Relaxed structures from a DFT study of interstitial O near the interface of Hf0.5Zr0.5O2/SiO2 on Si(001)

They can include metastable forms and reference structures, such as a clean host or a free molecule. Learned potentials proposed many of the starting structures, and made any amorphous part.

A periodic cell (H4Hf17O131Si122Zr16, charge -1, net moment 1 μB), relaxed in r2SCAN:
290
Lattice="10.8885 0 0 0 10.8885 0 1.0861 -0.355 38.0228" pbc="T T T"
O 3.049 8.233 0
O 2.896 2.744 0.246
Si 9.489 9.257 0.231
Si 4.085 3.859 0.29
O 8.341 8.109 0.274
Si 1.63 1.741 0.437
Si 2.022 7.027 0.38
Si 4.131 9.377 0.426
Si 7.554 1.776 0.507
Si 7.217 6.963 0.501
Si 9.221 3.575 0.604
Si 2.859 0.046 1.635
Si 0.267 8.143 1.559
Si 8.517 0.016 1.711
Si 5.726 2.759 1.653
Si 3.062 5.457 1.747
Si 8.334 5.37 1.811
Si 5.66 8.193 1.77
Si 0.124 2.76 1.883
Si 4.309 1.373 2.982
Si 9.807 6.788 3.004
Si 1.552 9.526 3.011
Si 1.591 4.153 3.086
Si 4.364 6.804 3.149
Si 7.067 9.575 3.052
Si 9.801 1.287 3.207
Si 6.956 4.087 3.169
Si 5.659 0.023 4.405
Si 2.959 2.729 4.398
Si 2.932 8.188 4.415
Si 8.427 8.16 4.389
Si 8.373 2.699 4.47
Si 0.236 5.484 4.462
Si 0.276 10.829 4.514
Si 5.667 5.454 4.55
Si 1.627 1.365 5.805
Si 7.002 1.357 5.809
Si 4.273 4.076 5.825
Si 9.757 4.086 5.798
Si 1.587 6.839 5.806
Si 7.077 6.828 5.82
Si 4.309 9.541 5.783
Si 9.755 9.49 5.818
Si 8.381 -0.012 7.148
Si 2.97 0.012 7.189
Si 0.235 2.72 7.163
Si 5.655 2.725 7.173
Si 8.411 5.443 7.191
Si 2.927 5.463 7.167
Si 0.222 8.152 7.196
Si 5.68 8.182 7.165
Si 9.734 1.355 8.508
Si 1.578 4.106 8.525
Si 7.018 4.077 8.529
Si 4.31 6.804 8.522
Si 1.586 9.525 8.528
Si 7.041 9.539 8.535
Si 4.326 1.377 8.554
Si 9.759 6.8 8.568
Si 5.704 0.021 9.905
Si 11.072 -0.027 9.872
Si 8.364 2.7 9.896
Si 2.965 2.776 9.884
Si 5.663 5.439 9.9
Si 11.109 5.431 9.925
Si 2.961 8.174 9.894
Si 8.381 8.168 9.916
Si 1.57 1.374 11.124
Si 9.699 4.074 11.246
Si 4.359 9.535 11.232
Si 7.035 1.355 11.326
Si 4.331 4.099 11.313
Si 1.594 6.812 11.253
Si 7.003 6.808 11.26
Si 9.717 9.529 11.305
Si 2.972 0.078 12.463
Si 11.072 2.644 12.506
Si 8.346 5.45 12.631
Si 2.976 5.511 12.648
Si 11.113 8.156 12.625
Si 8.335 -0.047 12.739
Si 5.689 2.727 12.712
Si 5.688 8.181 12.663
Si 1.545 4.046 13.766
Si 1.67 9.585 13.792
Si 4.287 1.312 13.987
Si 9.778 1.306 13.989
Si 9.731 6.807 13.985
Si 7.017 4.12 14.09
Si 4.264 6.927 14.075
Si 7.001 9.473 14.188
Si 2.626 2.516 15.141
Si 10.953 5.187 15.137
Si 0.553 0.148 15.231
Si 8.726 2.954 15.27
Si 3.288 8.769 15.28
Si 5.107 10.401 15.292
Si 5.835 5.77 15.377
Si 8.236 7.851 15.518
O 1.555 1.375 15.583
O 9.866 4.065 15.687
O 7.053 6.766 15.822
H 0.884 5.823 16.186
O 3.007 3.254 16.515
O 8.158 2.197 16.584
O 11.255 10.251 16.641
H 5.403 -0.061 16.688
O 5.005 5.423 16.722
O 2.514 8.637 16.73
O 8.928 8.19 16.952
Si 1.34 9.365 17.637
O 6.416 3.612 17.823
O 9.98 5.974 17.868
Si 7.795 2.786 18.075
Si 2.487 3.367 18.065
O 0.986 4.026 18.069
Si 5.228 4.667 18.149
Si 9.786 7.551 18.216
O 11.252 8.243 18.25
O 9.149 3.584 18.497
O 2.463 1.921 18.737
O 3.756 4.199 18.671
Si 10.434 4.602 18.656
O 2.085 10.245 18.75
O 7.337 1.611 19.038
O 5.852 5.627 19.269
O 9.003 7.787 19.613
Si 2.057 0.69 19.723
O 6.474 10.168 19.966
O 11.422 0.902 20.168
O 10.675 4.995 20.171
Si 7.414 0.584 20.294
O 8.984 0.185 20.379
Si 6.277 5.304 20.816
O 3.018 0.605 20.994
O 7.739 4.704 21.058
Si 10.16 0.981 21.169
Si 9.212 8.101 21.218
O 9.806 2.534 21.427
O 5.196 4.241 21.426
Hf 5.902 8.902 21.357
O 6.246 6.789 21.464
O 10.402 9.084 21.486
O 7.038 1.245 21.701
O 3.169 5.8 21.698
Zr 9.66 4.456 21.779
O 4.038 8.304 21.869
O 7.829 8.666 21.97
O 9.363 6.711 22.093
O 1.45 7.723 22.229
O 2.817 3.17 22.264
Si 3.834 4.425 22.259
Si 2.93 7.238 22.398
O 5.32 10.365 22.624
O 10.483 0.403 22.656
Hf 3.163 1.118 22.952
O 11.235 4.699 23.104
Zr 11.483 9.337 23.183
Zr 7.555 6.712 23.283
O 2.483 10.034 23.329
Hf 6.542 0.902 23.612
O 4.933 2.057 23.613
O 1.449 1.783 23.778
O 8.811 4.911 23.843
O 6.413 5.111 23.777
O 3.796 4.677 23.895
O 8.473 2.02 24.043
O 5.83 7.685 24.03
O 3.302 7.26 24.058
Hf 1.801 3.807 24.212
Zr 4.37 9.248 24.161
Hf 10.401 1.44 24.523
Zr 10.42 6.069 24.607
O 11.431 7.883 24.69
O 8.672 7.486 24.758
O 6.188 10.177 24.921
Zr 7.499 3.673 24.96
Hf 5.006 6.001 25.005
O 10.723 10.412 24.962
O 3.696 0.452 25.07
O 1.396 5.533 25.3
O 11.042 3.171 25.443
O 6.579 1.722 25.581
O 2.74 3.051 25.946
O 5.613 4.132 25.885
Zr 4.63 2.315 26.037
Hf 2.087 7.324 25.982
O 3.676 8.816 26.031
O 6.687 6.276 26.327
O 9.802 6.002 26.484
O 8.492 9.687 26.515
O 3.72 6.131 26.577
O 1.375 0.821 26.836
Hf 8.272 7.562 26.794
Zr 6.682 10.531 26.847
O 9.815 1.308 26.859
O 8.048 3.705 26.855
Zr 2.955 10.535 26.905
O 1.356 9.078 26.977
Hf 10.406 10.154 26.973
Hf 1.084 2.769 27.287
O 4.758 0.693 27.399
O 6.415 8.69 27.651
Zr 6.552 4.853 27.868
O 1.362 6.557 27.854
O 10.01 8.094 27.879
O 5.133 3.175 28.08
O 7.367 0.987 28.24
O 10.428 3.893 28.203
Hf 8.905 2.424 28.294
O 2.401 3.861 28.413
Hf 10.19 5.925 28.548
O 8.189 6.104 28.457
Zr 3.247 5.826 28.612
O 5.31 6.144 28.931
O 2.562 10.274 28.947
Zr 1.166 8.491 29.034
O 10.689 10.308 29.001
O 3.253 7.825 29.059
Zr 5.702 1.683 29.298
O 1.03 1.946 29.394
O 7.361 3.404 29.404
Hf 5.479 8.203 29.41
O 5.312 10.417 29.649
O 3.82 1.564 30.084
O 11.096 7.027 30.139
O 9.35 1.852 30.222
Hf 2.461 3.042 30.284
O 7.148 8.103 30.41
O 2.953 5.142 30.491
Zr 10.987 0.535 30.608
Hf 3.52 10.404 30.615
O 9.621 4.619 30.861
O 1.192 9.365 30.987
O 4.527 8.647 31.212
O 5.931 2.504 31.34
Zr 8.009 3.293 31.373
O 2.028 0.908 31.737
O 1.145 3.707 31.769
Si 7.681 8.433 31.884
Si 10.663 4.519 32.063
Hf 11.183 7.905 32.115
O 9.195 7.961 32.097
O 3.602 3.434 32.178
O 7.121 4.962 32.159
O 7.504 10.012 32.248
O 9.971 0.072 32.32
O 2.451 7.267 32.403
Si 4.913 2.623 32.596
Zr 2.598 5.243 32.555
O 7.969 1.761 32.663
O 11.282 5.874 32.681
Si 8.478 0.255 32.905
O 6.624 7.638 32.917
O 3.197 9.886 32.99
Si 2.8 0.538 33.134
O 4.318 1.176 33.071
O 4.789 6.015 33.078
Hf 4.093 8.044 33.101
O 9.905 3.64 33.239
Si 6.438 5.991 33.168
O 5.516 3.343 33.954
O 11.18 8.688 33.989
O 1.941 0.898 34.43
O 8.28 0.072 34.55
O 2.457 5.207 34.552
O 7.214 5.808 34.616
Si 10.057 3.476 34.86
O 3.447 7.64 35.021
O 11.576 2.973 35.303
O 8.892 2.491 35.382
O 9.262 7.464 35.373
Si 10.77 8.121 35.41
O 3.563 2.579 35.515
Si 5.189 2.819 35.454
O 9.65 4.911 35.489
Si 2.46 6.472 35.542
Si 7.884 1.235 35.585
O 6.277 1.597 35.642
Si 2.018 2.032 35.565
Si 8.492 6.056 35.57
O 11.835 6.992 35.873
O 5.509 3.811 36.739
O 10.807 9.221 36.678
O 1.919 1.297 37.032
O 2.857 5.869 37.035
O 8.221 0.741 37.108
O 7.851 6.021 37.088
H 5.863 9.59 37.24
H 10.848 3.696 37.345

A periodic cell (H4Hf17O131Si122Zr16, charge -2), relaxed in r2SCAN:
290
Lattice="10.8885 0 0 0 10.8885 0 1.0861 -0.355 38.0228" pbc="T T T"
O 2.896 2.733 0.219
O 8.337 8.102 0.247
Si 9.487 9.251 0.245
Si 4.084 3.851 0.304
Si 1.63 1.735 0.445
Si 2.019 7.025 0.396
Si 4.125 9.37 0.44
Si 7.549 1.769 0.524
Si 7.215 6.96 0.51
Si 9.213 3.566 0.617
Si 2.852 0.04 1.635
Si 5.721 2.753 1.649
Si 0.262 8.137 1.553
Si 8.515 0.008 1.708
Si 3.061 5.451 1.741
Si 8.328 5.368 1.81
Si 5.657 8.186 1.77
Si 0.125 2.753 1.881
Si 4.306 1.367 2.987
Si 9.804 6.783 3.009
Si 1.548 9.518 3.015
Si 1.589 4.149 3.091
Si 7.064 9.57 3.058
Si 9.8 1.28 3.208
Si 6.952 4.08 3.171
Si 4.362 6.796 3.153
Si 5.655 0.016 4.402
Si 2.955 2.725 4.393
Si 2.929 8.179 4.409
Si 8.425 8.155 4.385
Si 8.371 2.691 4.462
Si 5.666 5.448 4.548
Si 0.235 5.481 4.458
Si 0.274 10.823 4.511
Si 1.626 1.36 5.806
Si 7 1.352 5.808
Si 4.27 4.07 5.825
Si 9.755 4.08 5.796
Si 1.584 6.835 5.807
Si 7.076 6.822 5.821
Si 4.305 9.533 5.784
Si 9.752 9.485 5.818
Si 8.378 -0.017 7.141
Si 2.968 0.006 7.183
Si 0.233 2.715 7.155
Si 5.653 2.719 7.166
Si 8.41 5.437 7.185
Si 2.925 5.458 7.16
Si 0.22 8.147 7.191
Si 5.678 8.176 7.16
Si 9.732 1.349 8.505
Si 1.576 4.101 8.522
Si 7.016 4.072 8.527
Si 4.307 6.798 8.52
Si 1.583 9.519 8.527
Si 7.04 9.534 8.533
Si 4.325 1.371 8.552
Si 9.758 6.793 8.566
Si 5.702 0.015 9.898
Si 11.07 -0.032 9.864
Si 8.363 2.696 9.886
Si 2.964 2.771 9.874
Si 5.661 5.433 9.891
Si 11.107 5.425 9.919
Si 2.959 8.168 9.887
Si 8.38 8.164 9.908
Si 1.567 1.37 11.12
Si 9.697 4.067 11.243
Si 4.356 9.531 11.229
Si 7.035 1.35 11.321
Si 4.329 4.094 11.308
Si 1.592 6.806 11.251
Si 7.001 6.802 11.255
Si 9.716 9.524 11.301
Si 2.969 0.073 12.451
Si 11.07 2.639 12.496
Si 8.343 5.446 12.618
Si 2.975 5.504 12.641
Si 11.112 8.153 12.617
Si 8.335 -0.05 12.73
Si 5.687 2.721 12.702
Si 5.686 8.175 12.652
Si 1.546 4.036 13.763
Si 1.668 9.584 13.789
Si 4.284 1.307 13.978
Si 9.777 1.303 13.987
Si 9.728 6.803 13.977
Si 7.016 4.116 14.084
Si 4.265 6.92 14.072
Si 7.001 9.467 14.18
Si 2.627 2.505 15.131
Si 10.948 5.18 15.119
Si 0.552 0.147 15.218
Si 8.724 2.954 15.255
Si 3.288 8.763 15.265
Si 5.103 10.391 15.277
Si 5.837 5.766 15.362
Si 8.232 7.846 15.504
O 1.557 1.368 15.594
O 9.862 4.065 15.694
O 7.052 6.761 15.827
H 0.874 5.817 16.174
O 3.014 3.24 16.513
O 8.161 2.2 16.58
O 11.25 10.252 16.637
H 5.392 -0.07 16.675
O 5.014 5.413 16.717
O 2.516 8.638 16.726
O 8.924 8.184 16.948
Si 1.339 9.366 17.62
O 6.414 3.599 17.845
O 9.983 5.973 17.879
Si 7.801 2.779 18.068
Si 2.491 3.361 18.055
O 0.989 4.019 18.07
Si 5.228 4.662 18.141
Si 9.786 7.553 18.205
O 11.251 8.247 18.249
O 9.15 3.58 18.507
Si 10.438 4.596 18.649
O 2.466 1.924 18.75
O 3.756 4.198 18.669
O 2.079 10.244 18.747
O 7.356 1.599 19.037
O 5.85 5.622 19.269
O 9.008 7.787 19.613
Si 2.055 0.685 19.718
O 6.475 10.165 19.973
O 11.422 0.898 20.175
O 10.681 4.979 20.171
Si 7.417 0.581 20.295
O 8.984 0.173 20.398
Si 6.275 5.298 20.811
O 3.012 0.595 20.997
O 7.738 4.707 21.071
Si 10.163 0.973 21.176
Si 9.215 8.095 21.214
O 9.804 2.525 21.441
O 5.197 4.235 21.429
Hf 5.903 8.895 21.356
O 6.24 6.782 21.466
O 10.403 9.076 21.497
O 7.034 1.244 21.701
O 3.171 5.794 21.702
Zr 9.665 4.45 21.773
O 4.039 8.3 21.876
O 7.829 8.654 21.97
O 9.368 6.705 22.093
O 1.451 7.714 22.238
O 2.818 3.164 22.268
Si 3.836 4.419 22.26
Si 2.932 7.231 22.403
O 5.321 10.358 22.626
O 10.489 0.395 22.663
Hf 3.164 1.109 22.95
O 11.237 4.691 23.107
Zr 11.484 9.329 23.19
Zr 7.557 6.7 23.277
O 2.486 10.027 23.336
Hf 6.542 0.896 23.611
O 4.933 2.049 23.614
O 1.453 1.775 23.782
O 8.814 4.903 23.847
O 6.415 5.103 23.781
O 3.798 4.67 23.896
O 8.475 2.008 24.049
O 5.833 7.676 24.032
O 3.305 7.252 24.063
Hf 1.803 3.8 24.214
Zr 4.374 9.241 24.165
Hf 10.404 1.433 24.526
Zr 10.421 6.062 24.608
O 11.431 7.877 24.699
O 8.67 7.476 24.756
O 6.194 10.17 24.922
Zr 7.501 3.665 24.961
Hf 5.009 5.994 25.007
O 10.727 10.406 24.969
O 3.702 0.443 25.077
O 1.398 5.526 25.301
O 11.046 3.162 25.446
O 6.579 1.715 25.583
O 2.743 3.044 25.948
O 5.616 4.125 25.887
Zr 4.632 2.307 26.043
Hf 2.089 7.315 25.99
O 3.678 8.807 26.035
O 6.687 6.272 26.332
O 9.804 5.998 26.486
O 8.497 9.68 26.52
O 3.722 6.121 26.579
O 1.383 0.812 26.842
Hf 8.276 7.554 26.794
Zr 6.687 10.529 26.848
O 9.823 1.302 26.866
O 8.051 3.699 26.855
Zr 2.962 10.525 26.914
O 1.36 9.07 26.986
Hf 10.411 10.146 26.98
Hf 1.087 2.76 27.293
O 4.764 0.685 27.405
O 6.412 8.692 27.653
Zr 6.555 4.846 27.87
O 1.362 6.546 27.856
O 10.011 8.087 27.884
O 5.138 3.169 28.081
O 7.372 0.986 28.24
O 10.432 3.889 28.202
Hf 8.911 2.42 28.301
O 2.403 3.852 28.414
O 8.191 6.098 28.458
Zr 3.25 5.815 28.617
Hf 10.193 5.921 28.558
O 5.314 6.139 28.933
Zr 1.17 8.484 29.045
O 2.576 10.262 28.958
O 10.694 10.303 29.004
O 3.254 7.813 29.055
Zr 5.709 1.682 29.307
O 1.032 1.939 29.394
O 7.366 3.401 29.406
Hf 5.479 8.198 29.412
O 5.326 10.424 29.664
O 3.824 1.566 30.081
O 11.101 7.02 30.141
O 9.356 1.849 30.223
Hf 2.461 3.038 30.291
O 7.148 8.096 30.409
O 2.957 5.133 30.492
Zr 10.991 0.528 30.616
Hf 3.535 10.409 30.628
O 9.624 4.622 30.852
O 1.181 9.363 30.993
O 4.526 8.644 31.207
O 5.928 2.514 31.341
Zr 8.01 3.295 31.382
O 2.028 0.911 31.736
O 1.141 3.706 31.768
Si 7.681 8.427 31.885
Si 10.66 4.519 32.061
Hf 11.181 7.904 32.132
O 9.194 7.954 32.092
O 3.597 3.428 32.184
O 7.123 4.965 32.158
O 7.505 10.006 32.245
O 9.968 0.07 32.321
O 2.451 7.262 32.398
Si 4.913 2.623 32.603
Zr 2.595 5.237 32.566
O 7.963 1.752 32.651
O 11.28 5.871 32.683
Si 8.475 0.25 32.91
O 6.621 7.636 32.916
O 3.196 9.885 32.975
Si 2.799 0.537 33.136
O 4.321 1.167 33.055
O 4.789 6.012 33.075
Hf 4.09 8.037 33.106
O 9.893 3.638 33.228
Si 6.439 5.989 33.174
O 5.515 3.339 33.958
O 11.173 8.69 33.993
O 1.941 0.89 34.43
O 8.273 0.071 34.549
O 2.463 5.211 34.552
O 7.213 5.806 34.617
Si 10.052 3.472 34.856
O 3.441 7.641 35.011
O 11.573 2.966 35.281
O 8.882 2.488 35.362
O 9.258 7.461 35.361
Si 10.764 8.123 35.421
O 3.558 2.577 35.496
Si 5.186 2.818 35.466
O 9.649 4.91 35.474
Si 7.879 1.232 35.595
O 6.271 1.591 35.634
Si 2.015 2.026 35.571
Si 8.49 6.054 35.579
Si 2.459 6.473 35.554
O 11.829 6.986 35.857
O 5.507 3.807 36.742
O 10.807 9.216 36.682
O 1.917 1.294 37.03
O 2.857 5.875 37.037
O 8.225 0.745 37.108
O 7.851 6.015 37.089
H 10.825 3.671 37.345
H 5.861 9.586 37.254
O 4.132 7.874 38.014

A periodic cell (H4Hf17O131Si122Zr16), relaxed in r2SCAN:
290
Lattice="10.8885 0 0 0 10.8885 0 1.0861 -0.355 38.0228" pbc="T T T"
O 2.852 2.727 0.137
O 8.317 8.103 0.221
Si 4.027 3.857 0.29
Si 9.459 9.26 0.296
Si 1.591 1.726 0.406
Si 1.993 7.045 0.388
Si 4.104 9.38 0.422
Si 7.206 6.954 0.516
Si 7.513 1.796 0.568
Si 9.185 3.575 0.604
Si 2.828 0.049 1.613
Si 0.241 8.142 1.566
Si 8.478 0.019 1.728
Si 5.673 2.779 1.65
Si 3.023 5.458 1.728
Si 5.632 8.186 1.748
Si 0.103 2.756 1.85
Si 8.317 5.374 1.814
Si 4.272 1.376 2.978
Si 9.787 6.787 3.016
Si 1.534 9.531 3.008
Si 1.559 4.149 3.075
Si 4.34 6.799 3.135
Si 7.03 9.567 3.055
Si 9.785 1.293 3.2
Si 6.927 4.094 3.166
Si 5.627 0.024 4.39
Si 2.93 2.735 4.382
Si 2.915 8.187 4.396
Si 8.403 8.163 4.38
Si 8.351 2.701 4.45
Si 0.218 5.482 4.453
Si 5.646 5.463 4.54
Si 0.259 10.835 4.501
Si 1.608 1.37 5.798
Si 6.982 1.358 5.791
Si 4.252 4.078 5.809
Si 9.734 4.087 5.787
Si 1.571 6.842 5.792
Si 7.057 6.833 5.814
Si 4.286 9.541 5.774
Si 9.736 9.496 5.804
Si 8.364 -0.006 7.125
Si 0.216 2.726 7.144
Si 5.638 2.728 7.147
Si 2.913 5.47 7.145
Si 5.663 8.189 7.149
Si 2.953 0.017 7.171
Si 8.394 5.448 7.174
Si 0.207 8.157 7.173
Si 4.316 1.379 8.536
Si 9.718 1.359 8.488
Si 1.564 4.114 8.505
Si 7 4.081 8.509
Si 4.296 6.808 8.504
Si 9.746 6.807 8.55
Si 1.571 9.527 8.511
Si 7.03 9.545 8.517
Si 11.059 -0.021 9.843
Si 5.696 0.025 9.882
Si 8.35 2.707 9.864
Si 2.957 2.784 9.851
Si 5.651 5.446 9.875
Si 11.1 5.443 9.899
Si 2.953 8.18 9.869
Si 8.37 8.177 9.893
Si 1.563 1.38 11.09
Si 9.685 4.084 11.211
Si 1.587 6.822 11.233
Si 6.991 6.815 11.239
Si 4.355 9.537 11.211
Si 7.03 1.36 11.302
Si 4.32 4.106 11.288
Si 9.709 9.538 11.284
Si 2.969 0.086 12.419
Si 11.063 2.656 12.452
Si 2.968 5.517 12.621
Si 8.341 5.461 12.594
Si 5.682 8.184 12.646
Si 11.113 8.175 12.597
Si 8.333 -0.036 12.714
Si 5.682 2.731 12.675
Si 1.532 4.043 13.729
Si 1.671 9.61 13.767
Si 4.283 1.313 13.948
Si 9.735 6.817 13.95
Si 9.787 1.327 13.951
Si 7.016 4.123 14.053
Si 4.257 6.922 14.063
Si 7.003 9.485 14.171
Si 2.63 2.52 15.083
Si 10.943 5.187 15.091
Si 0.563 0.188 15.187
Si 8.732 2.973 15.215
Si 3.284 8.776 15.24
Si 5.851 5.772 15.332
Si 5.098 10.404 15.26
Si 8.242 7.852 15.475
O 1.572 1.396 15.631
O 9.851 4.088 15.703
O 7.063 6.769 15.79
H 0.849 5.819 16.168
O 3.067 3.336 16.421
O 8.18 2.201 16.547
O 11.208 10.255 16.59
H 5.373 -0.051 16.661
O 5.101 5.423 16.737
O 2.498 8.654 16.708
O 8.917 8.121 16.958
Si 1.294 9.367 17.558
O 6.479 3.584 17.912
Si 7.858 2.744 18.039
Si 2.589 3.394 17.966
O 10.023 5.933 17.986
O 1.065 3.994 18.071
Si 5.306 4.672 18.144
Si 9.788 7.525 18.201
O 11.233 8.251 18.242
O 9.226 3.496 18.53
O 2.662 1.911 18.581
Si 10.505 4.521 18.643
O 3.822 4.221 18.655
O 1.979 10.266 18.717
O 7.441 1.54 19.006
O 5.929 5.609 19.309
Si 2.066 0.771 19.542
O 9.008 7.77 19.631
O 11.447 1.268 19.913
O 6.635 10.118 20.014
O 10.754 4.789 20.211
Si 7.516 0.582 20.291
O 9.11 0.274 20.468
Si 6.384 5.243 20.823
O 2.938 0.611 20.888
Si 10.378 1.046 21.078
O 7.839 4.603 21.085
Si 9.219 8.043 21.222
Hf 5.994 8.844 21.354
O 5.302 4.193 21.463
O 6.372 6.719 21.517
O 10.415 8.99 21.556
O 7.072 1.254 21.683
O 3.276 5.79 21.705
Zr 9.742 4.504 21.825
O 10.035 2.441 21.903
O 4.138 8.273 21.925
O 7.88 8.631 22.046
O 9.36 6.643 22.089
O 2.873 3.17 22.188
Si 3.909 4.393 22.225
O 1.547 7.687 22.224
O 11.019 0.306 22.375
Si 3.027 7.208 22.425
O 5.392 10.321 22.62
Hf 3.167 1.069 22.795
O 11.323 4.823 23.169
Zr 0.692 9.255 23.16
O 2.584 10.003 23.316
Zr 7.61 6.684 23.354
Hf 6.588 0.888 23.578
O 4.898 1.97 23.622
O 1.61 1.837 23.758
O 6.479 5.057 23.829
O 3.856 4.62 23.884
Hf 10.448 1.569 23.982
O 8.427 1.999 24.03
O 8.88 4.912 23.956
O 3.36 7.227 24.099
O 5.891 7.66 24.07
Hf 1.865 3.846 24.205
Zr 4.437 9.238 24.186
O 10.661 -0.229 24.803
Zr 10.461 6.059 24.768
O 8.763 7.512 24.811
O 11.505 7.873 24.754
O 6.269 10.182 24.929
Zr 7.537 3.654 25.047
Hf 5.051 5.964 25.004
O 3.73 0.334 25.143
O 11.006 3.095 25.293
O 1.416 5.497 25.505
O 6.595 1.713 25.578
Zr 4.553 2.244 25.796
O 2.71 3.04 25.945
O 5.614 4.067 25.936
Hf 2.171 7.328 26.098
O 3.738 8.771 26.115
O 6.734 6.307 26.326
O 9.794 6.015 26.639
O 3.796 6.05 26.565
O 8.651 9.793 26.57
Zr 6.846 -0.216 26.812
Hf 8.33 7.627 26.809
O 1.492 0.792 26.937
Hf 10.563 10.444 26.853
O 8.018 3.775 26.958
O 1.315 9.132 26.978
Zr 3.057 10.48 27.006
O 9.962 1.48 27.128
Hf 0.933 2.728 27.198
O 4.739 0.911 27.407
O 6.574 8.801 27.601
Zr 6.513 4.956 27.9
O 1.89 6.842 28.141
O 9.992 7.956 28.065
O 7.323 1.182 28.218
O 10.413 3.954 28.252
O 4.928 3.65 28.395
O 2.253 3.723 28.393
Hf 8.909 2.539 28.465
Zr 3.368 5.423 28.545
O 8.023 6.225 28.581
Hf 9.95 5.89 28.797
O 5.216 6.412 28.92
O 10.626 10.343 28.939
O 2.802 9.699 29.035
Zr 11.718 8.518 29.102
Zr 5.643 1.921 29.24
O 0.874 1.874 29.433
Hf 5.837 8.314 29.429
O 7.293 3.496 29.462
O 5.49 10.509 29.627
O 3.768 1.519 29.959
O 10.974 6.963 30.217
Hf 2.341 2.918 30.303
O 9.231 1.895 30.359
O 3.04 4.938 30.437
O 7.405 8.168 30.489
Hf 3.743 10.403 30.598
Zr 10.861 0.491 30.676
O 9.513 4.685 30.786
O 4.649 8.595 31.035
O 11.667 9.358 31.027
O 5.795 2.606 31.316
Zr 7.893 3.28 31.485
O 2.704 7.083 31.607
O 1.963 0.871 31.668
O 1.031 3.74 31.694
Si 10.549 4.538 32.008
Si 7.594 8.428 32.068
O 7.087 5 32.177
O 3.407 3.324 32.266
Hf 10.952 7.927 32.273
O 9.788 0.08 32.353
O 9.008 7.82 32.44
O 7.348 9.984 32.391
Zr 2.515 5.194 32.546
Si 4.807 2.616 32.614
O 7.739 1.726 32.711
O 11.185 5.858 32.671
O 3.237 9.837 32.734
O 4.301 1.092 32.933
O 2.119 7.454 32.919
O 6.409 7.625 32.925
Si 8.324 0.258 33.004
Si 2.769 0.471 33.048
O 4.714 5.922 33.035
Hf 4.119 7.963 33.023
O 9.758 3.608 33.125
Si 6.357 5.945 33.228
O 5.442 3.327 33.94
O 11.03 8.85 34.029
O 1.959 0.767 34.38
O 2.489 5.21 34.521
O 8.196 0.066 34.625
O 7.191 5.851 34.626
Si 9.988 3.432 34.784
O 3.626 7.598 34.952
O 11.512 2.868 35.121
O 8.793 2.499 35.309
O 3.489 2.539 35.41
O 9.648 4.899 35.361
O 9.294 7.442 35.398
Si 1.962 1.948 35.507
Si 5.107 2.818 35.471
Si 2.541 6.496 35.514
Si 10.759 8.187 35.462
Si 7.801 1.252 35.647
O 6.193 1.596 35.635
Si 8.502 6.046 35.586
O 1.045 7.103 35.701
O 5.425 3.834 36.708
O 10.816 9.235 36.729
O 1.865 1.268 36.977
O 2.848 5.908 37.003
O 8.173 0.793 37.14
O 7.884 5.961 37.087
H 5.837 9.589 37.23
H 10.752 3.639 37.294
O 4.098 7.893 37.984
